glassy InGaZnO₄, O atom (bonded to 1 In, 1 Ga and 2 Zn; 3.12 Å from the defect) at an O vacancy holding one H (charge +1; as H on metal; the missing O was bonded to 3 In; nearest metals In at 2.0 Å, In at 2.1 Å, In at 2.3 Å, Zn at 3.1 Å and In at 3.1 Å) | HSE06 on r2SCAN geometries (remark: such values missed their lab check; a learned potential made the glass) | ¹⁷O quadrupolar coupling constant C_Q: 2.35 MHz